Calculated properties

Within r2SCAN, InAu2Lu2 in P42/mnm is found to have a density of 12.91 g/cm³, an energy above competing phases of -14 meV/atom, a cohesive energy of 4.45 eV/atom and a states at Fermi level of 0.49 per eV per atom.
TlBa2O in I4/mcm was studied in PBE, where its density equals 5.67 g/cm³, its energy above competing phases equals -2 meV/atom, its cohesive energy equals 3.70 eV/atom and its states at Fermi level equals 0.57 per eV per atom.